Task: estimate the DFT (PBEsol) result for As(Sb) (next to 6 Cr) in trigonal Cr3NiSb4 (space group P-3m1, No. 164) (6.25% As).
Answer: DOS within ~0.4 eV of E_F 0.692 states/eV per atom, spin polarization near the Fermi level -0.88 %, total spin moment per cell 32.1 μB and maximum atom-resolved spin moment 2.716 μB

In the lab, Co (Fm-3m) shows a mean surface energy of 2.282 J/m² (high temperature, near melting point).
Q: What does PW91 give for a (1 1 1)-oriented surface of beta-Co (10.0 Å film) (remark: doubtful: it includes the strain energy of another functional's geometry)?
A: The surface energy σ is 2.1 J/m^2.